{"compound": "beta-Ga₂O₃", "system": "Zn_Ga-Li_Ga associate, charge 0, spin 1/2, on the Ga site with 4 O at a mean 1.84 Å and the Ga site with 4 O at a mean 1.84 Å, about C1 symmetry, nucleus: Ga with 4 O at 1.83 to 1.86 Å, 3.2 Å from the atom with the most spin", "method": "r²SCAN on HSE06 geometries", "⁶⁹Ga nuclear quadrupole coupling eQV_zz/h [MHz]": -14.8, "Voronoi atomic spin population ρ [electrons]": -0.003}
{"compound": "rutile SnO2", "space_group": "P42/mnm", "system": "Ga on Sn's site next to a vacancy of O, charge +2, spin 1/2, about Cs symmetry, nucleus: Ga with 5 O at 1.84 to 2.19 Å, part of the defect, 2.19 Å from the atom with the most spin", "method": "DD-PBE0 on HSE06 geometries", "⁶⁹Ga nuclear quadrupole coupling eQV_zz/h [MHz]": 38.3, "Voronoi atomic spin population ρ [electrons]": -0.008}
{"compound": "wurtzite GaN", "space_group": "No. 186", "system": "Fe_Ga-Ca_Ga associate, charge -1, spin 5/2, about Cs symmetry, nucleus: Ga with 4 N at 1.90 to 1.96 Å, 3.21 Å from the atom with the most spin, mean of 2 alike", "method": "DD-PBE0 on HSE06 geometries", "⁶⁹Ga nuclear quadrupole coupling eQV_zz/h [MHz]": -9.83, "Voronoi atomic spin population ρ [electrons]": 0.017}
{"compound": "B1 MgO", "system": "V_O-Ga_Mg associate, charge 0, spin 1/2, about C4v symmetry, nucleus: Ga with 5 O at 2.23 to 2.34 Å, part of the defect and with the most spin", "method": "HSE06", "⁶⁹Ga nuclear quadrupole coupling eQV_zz/h [MHz]": -17.7, "EFG asymmetry (Vxx − Vyy)/Vzz": 0.00, "Voronoi atomic spin population ρ [electrons]": 0.236, "s contribution to the site's PAW-sphere spin magnetisation [electrons]": 0.262, "p-orbital spin population in the atom's PAW sphere [electrons]": -0.006, "d-orbital spin population in the atom's PAW sphere [electrons]": -0.002}
{"compound": "wurtzite AlN", "system": "Ga_Al-C_N associate, charge +1, spin 1, about C1 symmetry, nucleus: Ga with 3 N at 1.90 to 1.94 Å and 1 C at 2.00 Å, part of the defect, 2.0 Å from the atom with the most spin", "method": "r²SCAN on HSE06 geometries", "⁶⁹Ga nuclear quadrupole coupling eQV_zz/h [MHz]": -14.3, "Voronoi atomic spin population ρ [electrons]": 0.019}
{"compound": "InGaZnO₄", "space_group": "No. 10", "system": "Ir_Ga center, Ga and Zn ordered in rows, charge 0, spin 1, about Cs symmetry, nucleus: Ga with 5 O at 1.86 to 2.21 Å, 3.39 Å from the atom with the most spin, mean of 2 alike", "method": "r²SCAN on HSE06 geometries", "⁶⁹Ga nuclear quadrupole coupling eQV_zz/h [MHz]": 12.7, "Voronoi atomic spin population ρ [electrons]": 0.013}
{"compound": "bixbyite In2O3", "space_group": "Ia-3", "system": "Al on In's site next to Ga on In's site, charge +1, spin 1/2, on the In site with 6 O at a mean 2.18 Å and the In site with 6 O at a mean 2.19 Å, about C1 symmetry, nucleus: Ga with 5 O at 1.91 to 2.06 Å, part of the defect, 2.71 Å from the atom with the most spin", "method": "HSE06", "remark": "the sign means little, as η is near 1", "⁶⁹Ga nuclear quadrupole coupling eQV_zz/h [MHz]": -15.2, "EFG asymmetry (Vxx − Vyy)/Vzz": 0.93}